Q: What does RPBE//r2SCAN+rVV10 give for the etch step (*Si)2(*SiH)Si(NH2) + HCl(g) → (*Si)2SiCl(NH2) + *SiH2 (HCl breaking the Si-Si dimer bond) on Si(100)-(2×1), with one NH2 and one H on each dimer, and every NH2 on the same side of the row (1.18 nm² cell) (remark: not checked against measurements; a proton is already shared or passed in the adsorbed state)?
A: The adsorption energy E_ads before reaction (negative = exothermic) is -0.26 eV.

Q: What does PW6B95-D3(BJ)//ωB97X-D3(BJ) give for the gas-phase protolysis VOCl3 + HCOOH → VO(HCOO)Cl2 + HCl (remark: the same calculation in ωB97M-V missed its lab check on activation energies)?
A: The ΔH‡ (298 K, singlet path, vs. separated reactants) is 28.7 kJ/mol.

Task: estimate the r2SCAN+rVV10 result for the ligand transfer F* + Hhfac → hfac* + HF, which hands hfac to the added Ga atom (originally bonded to 6 F) on GaF3(01-12) with an extra GaF3 formula unit (2.01 nm² cell) (remark: not checked against measurements; a surface atom is also pulled from its site).
Answer: net reaction energy including product desorption, relative to the separated reactants -0.36 eV, reaction energy from the separated reactants to the adsorbed products, before desorption -0.87 eV and product desorption energy 0.51 eV

Task: estimate the ωB97M-V//ωB97X-D3(BJ) result for the gas-phase protolysis W(CH3)5F + HF → W(CH3)4F2 + CH4 (remark: this method missed its lab check on activation energies).
Answer: ΔH‡ (298 K, singlet path, vs. separated reactants) 15.2 kJ/mol

Q: What does PBEsol ΔSCF on r2SCAN+rVV10 geometries give for a surface Si atom (bonded to 3 Ge, and to Ru of the adsorbate; 0.4 Å below the adsorbate-free surface's top heavy atom) beside intact adsorbed RuCp2 on clean p(2×2)-reconstructed Si0.5Ge0.5(100) surface with asymmetric dimers (coverage 0.82 per nm²) (remark: its lab check passed, but had no case like this; one random arrangement of the alloy; partly dissociated, with a bond stretched by over 18%)?
A: The Si 2p3/2 binding energy (referenced to the vacuum level of the adsorbate-free surface, calibrated to one measured line) is 104.27 eV and the ΔBE(Si 2p3/2) vs. the substrate peak is -0.02 eV.

Task: estimate the PBEsol on r2SCAN geometries result for Nb diffusion via vacancies in CuAl2 [I4/mcm] (on Al's site, paired with a vacancy of Al) (remark: not checked against measurements).
Answer: solute–vacancy binding energy (positive = attractive) 0.93 eV

Task: estimate the G0W0@ωB97X-D3(BJ)//ωB97X-D3(BJ) result for gaseous ZrCl(OMe)2 (name: chlorodimethoxozirconium) (remark: not checked against measurements).
Answer: BE of occupied level 13 (levels counted from the highest, degeneracies grouped) 15.9 eV, BE of occupied level 14 (levels counted from the highest, degeneracies grouped) 22.2 eV, BE of occupied level 15 (levels counted from the highest, degeneracies grouped) 23.6 eV, BE of occupied level 16 (levels counted from the highest, degeneracies grouped) 30.2 eV, BE of occupied level 17 (levels counted from the highest, degeneracies grouped) 36.2 eV and BE of occupied level 18 (levels counted from the highest, degeneracies grouped) 37.4 eV

Q: What does HSE06 ΔSCF on r2SCAN geometries give for a Hg-on-Ga substitution in CuAu-I ordered In0.5Ga0.5As (In and Ga in alternate (001) planes (the real alloy is mostly random), charge -1, atom: In with 4 As at 2.59 to 2.64 Å, 4.2 Å from the defect) (remark: such values missed their lab check, which had only other elements; one k-point can split like atoms by about 0.3 eV)?
A: The binding-energy shift of the In 3d photoemission peak from its position in the defect-free material is -0.27 eV.

Task: estimate the r²SCAN result for Si occupying Al sites at a symmetric tilt boundary in CsCl-type NiAl (Σ = 5, boundary plane (210), tilt axis [001]) (2.73 solute atoms per nm²).
Answer: closest Si-Ni approach 2.31 angstrom, closest Si-Al approach 2.82 angstrom, QTAIM (Bader) atomic charge of the Si solute 0.28 e and normal expansion relative to the clean grain boundary -0.04 angstrom

Task: estimate the r2SCAN with HSE06 band edges result for an Ar interstitial defect in ordered In0.25Al0.75As [P-43m] (an ordered alloy, in the growth that favours it most, with chemical potentials relative to the elements of 0 eV for Ar) (remark: a lower state may be missing; not checked against measurements).
Answer: charge-state +2 formation energy (E_F at the VB maximum) 3.75 eV, charge-state +1 formation energy (E_F at the VB maximum) 4.26 eV, charge-state 0 formation energy (E_F at the VB maximum) 4.31 eV and energy of defect formation with the Fermi level at the gap centre 4.31 eV

Q: What does PBEsol (partly with r2SCAN force constants) + T-matrix and Boltzmann transport give for a N-on-O substitution in cubic In2O3 (charge -1, no free-carrier scattering, 1e20 defects/cm³) (remark: the same calculation in r2SCAN missed its lab check on dopants that give free carriers; the defect's scattering is probably a little low)?
A: The mean phonon-defect scattering rate τ⁻¹ at a frequency of 0.5 THz is 0.0036 ns⁻¹, the mean phonon-defect scattering rate τ⁻¹ at a frequency of 1 THz is 0.057 ns⁻¹, the mean phonon-defect scattering rate τ⁻¹ at a frequency of 1.5 THz is 0.30 ns⁻¹, the mean phonon-defect scattering rate τ⁻¹ at a frequency of 2 THz is 1.1 ns⁻¹, the mean phonon-defect scattering rate τ⁻¹ at a frequency of 3 THz is 6.2 ns⁻¹ and the mean phonon-defect scattering rate τ⁻¹ at a frequency of 4 THz is 11 ns⁻¹.

Q: What does harmonic transition-state theory on r2SCAN+rVV10//rev-vdW-DF2 give for the dissociation of adsorbed CF2C(O)O into adsorbed CFC(O)O and F on Ir(100) (remark: the same calculation in rev-vdW-DF2 missed its lab check on barriers)?
A: The log10(k_f/s⁻¹) at 200 °C is 5.5, the log10(k_f/s⁻¹) at 300 °C is 7.0, the log10(k_f/s⁻¹) at 400 °C is 8.0 and the log₁₀(k_−1/s⁻¹), reverse step, per site with θ = 1 for each reacting adsorbate, T = 300 °C is 0.6.